LAK on r2SCAN geometries predicts that an O atom (bonded to 1 In and 3 Ga; to 1 In and 2 Ga without the defect; 2.41 Å from the defect) at interstitial H (charge -1; as H on metal; nearest metals Ga at 1.6 Å, Ga at 1.6 Å, Ga at 2.5 Å, Ga at 3.1 Å and Ga at 3.3 Å) in a-In–Ga–Zn–O with cation ratio In:Ga:Zn = 1:4:1 (remark: such values missed their lab check; a learned potential made the glass; usually not the lowest form at this charge; includes a lasting rearrangement of the glass) has a ¹⁷O quadrupole coupling C_Q (eQV_zz/h) of 2.83 MHz.

r²SCAN gives an O atom (bonded to 3 In and 1 Ga; 3.57 Å from the defect) at an O vacancy (charge +2; the missing O was bonded to 3 In; nearest metals In at 1.8 Å, In at 2.1 Å, In at 2.5 Å, In at 3.3 Å and Ga at 3.3 Å) in indium gallium oxide (amorphous, 2 In per 1 Ga) (remark: such values missed their lab check; a learned potential made the glass; includes a lasting rearrangement of the glass) a ¹⁷O quadrupole coupling C_Q (eQV_zz/h) of 1.05 MHz and an asymmetry parameter of the nuclear quadrupole interaction of 0.11.

HSE06 on r2SCAN geometries predicts that an O atom (of a hydroxyl; neighbours In at 2.11 Å (which has 5 O), In at 2.18 Å (5 O), In at 2.27 Å (6 O); H at 0.995 Å; 0.99 Å from the defect) at interstitial H (charge -1; as a hydroxyl; nearest metals Ga at 2.3 Å, Ga at 2.6 Å, In at 2.6 Å, Ga at 2.7 Å and In at 2.7 Å) in amorphous In-Ga oxide (In:Ga = 1:1) (remark: such values missed their lab check; a learned potential made the glass; metals trap two of the electrons, and in HSE06 such forms are almost never as stable as charge +1; includes a lasting rearrangement of the glass) has a ¹⁷O quadrupole coupling C_Q (eQV_zz/h) of -3.80 MHz and an asymmetry parameter of the nuclear quadrupole interaction of 0.82.

r²SCAN gives an O atom (neighbours Zn at 1.91 Å (which has 4 O), In at 2.09 Å (5 O), In at 2.11 Å (5 O); 2.46 Å from the defect) at an O vacancy (charge 0; the missing O was bonded to 2 In and 1 Ga; nearest metals Ga at 1.5 Å, In at 1.7 Å, In at 2.5 Å, Ga at 2.8 Å and Zn at 3.1 Å) in a-In–Ga–Zn–O with cation ratio In:Ga:Zn = 2:3:1 (remark: such values missed their lab check; a learned potential made the glass) a ¹⁷O quadrupole coupling C_Q (eQV_zz/h) of 4.95 MHz and an asymmetry parameter of the nuclear quadrupole interaction of 0.45.